Simulation summary

With r2SCAN+U, we obtain for monoclinic BaNiRuO₆ (space group C2) an electrons per atom (filled shells, Ba 5p) of 5.9, a band centre from the valence band top (filled shells, Ba 5p) of -10.88 eV, an electrons per atom (filled shells, Ni 3d) of 8.0, a band centre from the valence band top (filled shells, Ni 3d) of -3.42 eV, an electrons per atom (filled shells, Ru 4d) of 5.3 and a band centre from the valence band top (filled shells, Ru 4d) of -5.31 eV. Calculations on orthorhombic YZrIr (space group Pnma) with DFT-r2SCAN yield an electrons per atom (filled shells, Y 4d) of 2.0, a band centre from the Fermi level (filled shells, Y 4d) of -2.10 eV, an electrons per atom (filled shells, Zr 4d) of 3.1, a band centre from the Fermi level (filled shells, Zr 4d) of -2.19 eV, an electrons per atom (filled shells, Ir 5d) of 8.0 and a band centre from the Fermi level (filled shells, Ir 5d) of -2.96 eV. With DFT-r2SCAN, we obtain for hexagonal La₁₀Ge₃Te₃ (space group P6̄2m) an electrons per atom (filled shells, Ge 4p) of 3.0, a band centre from the Fermi level (filled shells, Ge 4p) of -1.56 eV, an electrons per atom (filled shells, Te 5s) of 1.6, a band centre from the Fermi level (filled shells, Te 5s) of -12.12 eV, an electrons per atom (filled shells, Te 5p) of 4.2 and a band centre from the Fermi level (filled shells, Te 5p) of -4.04 eV. Calculations on tetragonal CaIr₂AlSi (space group P4/nmm) with DFT-r2SCAN yield an electrons per atom (filled shells, Ir 5d) of 8.3, a band centre from the Fermi level (filled shells, Ir 5d) of -3.19 eV, an electrons per atom (filled shells, Al 3p) of 2.1, a band centre from the Fermi level (filled shells, Al 3p) of -3.90 eV, an electrons per atom (filled shells, Si 3p) of 2.9 and a band centre from the Fermi level (filled shells, Si 3p) of -4.40 eV.